scandium(III) telluride(001) surface (space group P2<sub>1</sub>/m, monoclinic), top layer Te, then Sc by r²SCAN+rVV10 → surface energy 0.71 J/m2
Ta<sub>2</sub>VC<sub>2</sub>(001) surface (space group C2/m, monoclinic), top layer V, then TaC by r2SCAN → surface energy 2.86 J/m2
AgCuInF6 (space group C2/c), (110) surface, ending in CuF2 (out of CuInF3) over F, InF (out of CuInF3) and Ag2F4 by r2SCAN → surface energy 0.47 J/m2
SrIrSi(001) surface (space group P4/nmm, tetragonal), top layer Sr, then Si by r²SCAN+rVV10 → surface energy 0.42 J/m2
ZrRh<sub>3</sub>B(111) surface (space group Pm-3m, cubic), top layer half a layer of B, then ZrRh<sub>3</sub> by r2SCAN → surface energy 2.19 J/m2
α′-Ag3In (space group Pm-3m), (111) surface, ending in Ag3In over Ag3In by r2SCAN → surface energy 0.74 J/m2
Mn<sub>2</sub>Ni<sub>3</sub>Pt<sub>3</sub>(112) surface (space group Pmmm, orthorhombic), top layer Mn<sub>2</sub>Ni<sub>3</sub>Pt<sub>3</sub>, then Mn<sub>2</sub>Ni<sub>3</sub>Pt<sub>3</sub> by r2SCAN → surface energy 1.88 J/m2
SrMg<sub>2</sub>As<sub>2</sub>(10-12) surface (space group P-3m1, trigonal), top layer half a layer of Sr, then Mg by r²SCAN+rVV10 → surface energy 0.90 J/m2
SrAs(10-10) surface (space group P-62m, hexagonal), top layer Sr, then 2 As, Sr and Sr<sub>2</sub>As<sub>2</sub> by r²SCAN+rVV10 → surface energy 1.03 J/m2
Fe(SO4)2 (space group C2/m), (11-2) surface, ending in O over O (out of SO), S (out of SO), O, O, O, O (out of SO), Fe, S (out of SO) and O by r²SCAN+rVV10 → surface energy 0.37 J/m2
m-Ni<sub>4</sub>B<sub>3</sub>(11-1) surface, top layer Ni, then 2 Ni by r2SCAN → surface energy 2.13 J/m2
La<sub>2</sub>Ni<sub>2</sub>Zn(001) surface (space group Immm, orthorhombic), top layer La, then Ni<sub>2</sub>Zn by r2SCAN → surface energy 0.94 J/m2
In6Se7 (space group P21/m), (100) surface, ending in half a plane of Se over In, In, In, Se, 2 Se, half a plane of Se and In by r²SCAN+rVV10 → surface energy 0.56 J/m2
NiPt3 (space group Cmmm), (001) surface, ending in half a plane of NiPt over 2 Pt by r2SCAN → surface energy 2.11 J/m2
LaGaOS<sub>2</sub>(010) surface (space group Pbcm, orthorhombic), top layer S, then La by r2SCAN → surface energy 0.75 J/m2
Sr<sub>3</sub>Fe<sub>2</sub>O<sub>5</sub>(011) surface (space group Immm, orthorhombic), top layer half a layer of Sr, then O, Sr and O by r²SCAN+U → surface energy 1.18 J/m2
β-TaON (space group P21/c), (001) surface, ending in N over O by r2SCAN → surface energy 1.88 J/m2
Mn<sub>3</sub>CoAl<sub>4</sub>(100) surface (space group P4/mmm, tetragonal), top layer half a layer of Al, then Mn<sub>3</sub>Co by r2SCAN → surface energy 2.09 J/m2
MgZn2-type TiZn<sub>2</sub>(10-10) surface, top layer Ti<sub>2</sub>Zn, then 2 Zn by r2SCAN → surface energy 1.72 J/m2
Hg<sub>2</sub>ZnS<sub>3</sub>(11-20) surface (space group P3m1, trigonal), top layer Hg<sub>2</sub>ZnS<sub>3</sub>, then Hg<sub>2</sub>ZnS<sub>3</sub> by r2SCAN → surface energy 0.24 J/m2
wurtzite magnesium selenide(10-10) surface (space group P6<sub>3</sub>mc, hexagonal), top layer MgSe, then MgSe by r²SCAN+rVV10 → surface energy 0.59 J/m2
NiPS(100) surface (space group P2<sub>1</sub>3, cubic), top layer PS, then 2 Ni by r2SCAN → surface energy 0.53 J/m2
Co4TbB4 (space group P4_2/nmc, #137), (1 0 1)-oriented surface, top layer a half layer of Tb2B2, then Co by r2SCAN → surface energy 2.72 J/m2
Ta<sub>2</sub>MoO<sub>6</sub>(310) surface (space group C2/m, monoclinic), top layer Mo, then O (out of TaO), O, O, Ta (out of TaO) and O by r2SCAN → surface energy 1.08 J/m2
SmRb3P2S8 (space group P2_1, #4), (0 0 1)-oriented surface, top layer Rb, then S by r²SCAN+rVV10 → surface energy 0.23 J/m2
ScGa(BO<sub>3</sub>)<sub>2</sub>(10-11) surface (space group R-3, rhombohedral), top layer half a layer of Ga, then O by r2SCAN → surface energy 1.39 J/m2
Sr<sub>3</sub>LaRhO<sub>6</sub>(11-20) surface (space group R-3c, rhombohedral), top layer 2 Sr, then 2 O by r2SCAN → surface energy 0.89 J/m2
Y6RhTe2 (space group Pnma), (101) surface, ending in Y over half a plane of Y, Rh, Y, Te and Y by r²SCAN+rVV10 → surface energy 1.08 J/m2
danburite (CaSi<sub>2</sub>B<sub>2</sub>O<sub>8</sub>), (001) facet, top layer Si<sub>2</sub>O<sub>2</sub>, then O by r2SCAN → surface energy 0.99 J/m2
YbMg<sub>2</sub>Bi<sub>2</sub>(0001) surface (space group P-3m1, trigonal), top layer Mg, then Bi by r²SCAN+rVV10 → surface energy 0.65 J/m2
β-manganese monoboride(100) surface, top layer Mn, then B by r2SCAN → surface energy 3.16 J/m2
Hf<sub>2</sub>GaN(10-14) surface (space group R-3m, rhombohedral), top layer Hf, then GaN by r2SCAN → surface energy 1.35 J/m2